Computed values

r2SCAN+rVV10 gives a two-dimensional (2D) nanosheet of ordered GaTe0.5S0.5 (remark: doubtful) an EA of 3.75 eV.
HSE06@PBE gives a sheet of SnGeSSe in Pmc21 (1 layer) a calculated min. direct gap of 2.047 eV.
LDA predicts that a (010) slab of ordered Mg0.8Cd0.2O in Immm, orthorhombic (6.5 Å thick film) has an ionization potential (IP) of 5.29 eV.
MACE-MPA-0 (machine-learned potential) predicts that neutral interstitial O in Hg2MgTe3 in P3m1, trigonal (24-atom supercell, elemental reference states) has a defect formation enthalpy ΔHf of -1.31 eV.
PBEsol predicts that neutral interstitial C in TaSi3C4 in P3m1, trigonal (32-atom supercell, elemental reference states) (remark: doubtful: it includes the strain energy of another functional's geometry) has a defect formation enthalpy ΔHf of 1.79 eV.
WC gives Nb2GeSe in Imm2, orthorhombic a volume per atom of 17.7 Å3/atom.
optB86b-vdW predicts that a two-dimensional (2D) nanosheet of ordered In0.5Ga0.5Se in P63mc, hexagonal (number of layers: 1) has a calculated band gap Eg of 1.59 eV.
LDA gives a two-dimensional (2D) nanosheet of HfSSe an EA of 5.30 eV.
PBEsol+U gives neutral interstitial H in rutile NiF2 in P42/mnm, tetragonal (24-atom simulation cell) (remark: doubtful: the moment doesn't fit the electron count, so bands are partly filled on this k-mesh) a calculated maximum gap around the Fermi energy of 3.467 eV and a calculated HOMO-LUMO energy gap ΔEHL of 0.000 eV. Experiment gives undoped NiF2 (P42/mnm) a band gap of 9.0 eV.
vdW-DF-cx predicts that a (11-20) slab of CuInO2 in R3m, rhombohedral (7.0 Å thick film) has a specific surface energy of 0.98 J/m^2.
rev-vdW-DF2 predicts that a neutral missing Se atom (next to 3 Ti) in WTiSe4 in P-6m2, hexagonal (24-atom simulation cell) has a N(E) within ~0.4 eV of EF of 0.296 states/eV per atom.
RPBE predicts that the (001) surface of Al2Cu in Immm (12.4 Å film) has a work function Φ of 3.86 eV.
PBE predicts that ordered W0.6Mo0.4Si2 in Fmmm, orthorhombic has a N(E) within ~0.4 eV of EF of 0.130 states/eV per atom.
SevenNet-0+D3(BJ) (machine-learned potential) gives ZnPO3 in R3, rhombohedral a volume per atom of 14.5 Å3/atom.
SCAN predicts that the (100) surface of Ge2Si in I-4m2 (8.0 Å film, hydrogen-capped) has a calculated band gap Eg of 1.44 eV.
PET-OMat-S (machine-learned potential) predicts that PdRuIrNiSi8 in P2/m, monoclinic has a modulus of rigidity (Hill average) of 32.52 GPa, an aggregate Young's modulus Y (VRH) of 91.07 GPa, a highest zone-center phonon frequency of the computed cell of 381.7 cm^-1, a mixing energy relative to Ru2IrNiSi8 and Pd2IrNiSi8 in the P2/m structure of -10.09 meV atom⁻¹, a ν_VRH of 0.400 and a longitudinal sound velocity vl (polycrystalline) of 5.590 km s⁻¹.
PBEsol predicts that a neutral Ta-on-Si antisite (site 3 of 8) in HfTiTa2Si8 in Pm (24-atom cell, from the pure elements) (remark: doubtful: it includes the strain energy of another functional's geometry) has a defect formation enthalpy ΔHf of 1.63 eV.
PBE predicts that the (0001) surface of 4H-Ge in P63/mmc (13.1 Å film, hydrogen-capped) has an EA of 4.09 eV.
PBEsol predicts that Fe5Co4Ni in P4/mmm, tetragonal has a N(E) within ~0.2 eV of EF of 0.955 states/eV per atom, a spin polarization P close to the Fermi level of -70.55 % and a largest local magnetic moment (spin contribution) of 2.738 Bohr magnetons.
r2SCAN gives a (010) slab of ordered Ga1.5Al0.5NP in Cm, monoclinic (8.8 Å thick film) a calculated min. direct gap of 1.868 eV.
PBEsol+D3(BJ) gives a (111) slab of Cu2O in Pn-3m, cubic (9.8 Å thick film) a calculated band gap Eg of 0.56 eV. As measured, bulk Cu2O (cuprite, Pn-3m) has a band gap of 2.0 eV.
revPBE predicts that Y3Ni2PdAl3 in P-6, hexagonal has a N(E) within ~0.4 eV of EF of 0.710 states/eV per atom.
PBEsol+D3(BJ) predicts that a sheet of 1T-SnSe2 in P-3m1 (1 layer) has an ionization potential (IP) of 6.04 eV.
r2SCAN gives a neutral Ga-on-Sb antisite (site 2 of 2) in ordered GaAs0.6Sb0.4 in Cm, monoclinic (30-atom supercell, elemental reference states) a defect formation enthalpy ΔHf of 1.44 eV.